Task: estimate the DFT-r2SCAN result for thallium(I) orthoborate [P6_3/m, No. 176].
Answer: pressure coefficient of the band gap dE_g/dP -38.4 meV/GPa, theoretical V(dE_g/dV) 0.99 eV and bulk modulus B 25.8 GPa

Q: What does DFT-r2SCAN give for Ba2Pt4CuGa3 [P-4m2]?
A: The first-neighbor distance r(Pt–Ga) is 2.55 Å, the first-neighbor distance r(Pt–Cu) is 2.60 Å and the first-neighbor distance r(Ba–Pt) is 3.39 Å.